Calculated properties

La2Ir2Te (space group P63/mmc) was studied in r2SCAN+rVV10, where its mean atoms-in-molecules (AIM) basin volume for La equals 22.3 Å³, its mean atoms-in-molecules (AIM) basin volume for Ir equals 24.1 Å³ and its mean atoms-in-molecules (AIM) basin volume for Te equals 43.9 Å³.